| Compound | Symmetry | System | Method | Remark | Energy of substitution [eV] |
|---|---|---|---|---|---|
| chalcopyrite copper indium sulfide | - | Be$_{\mathrm{Cu}}$ center, 1 in 8 | PBEsol | - | -0.1 |
| Ta$_2$W$_3$Mo$_3$ | Pmm2, #25 | Nb$_{\mathrm{Mo}}$ center (next to 4 Mo, 2 Ta and 2 W), 1 in 12 | WC | doubtful: it includes the strain energy of another functional's geometry | -0.1 |
| NbPt2 | Immm | Ni substituting for Pt, 1 in 18 | r2SCAN | - | 0.8 |
| GaSn$_2$Sb | I-42d, #122 | Pb$_{\mathrm{Ga}}$ center, 1 in 8 | rev-vdW-DF2 | doubtful: it includes the strain energy of another functional's geometry | 0.6 |
| RhSi$_3$As$_2$ | P1, #1 | Ni$_{\mathrm{Rh}}$ center (site 1 of 2), 1 in 6 | r2SCAN | - | 1.6 |
| Nb$_3$MnSe$_6$ | P6$_3$22, #182 | I$_{\mathrm{Se}}$ center, 1 in 24 | HSE06 | - | 0.8 |
| NiCu$_2$Zn$_3$ | P-3m1, #164 | Pt$_{\mathrm{Cu}}$ center (site 3 of 3), 1 in 12 | PET-OMAD-S (machine-learned potential) | - | -0.9 |
| SrRh$_2$Sn$_2$ | Cmme, #67 | Bi$_{\mathrm{Sn}}$ center (5-fold site), 1 in 12 | PBEsol | - | 0.6 |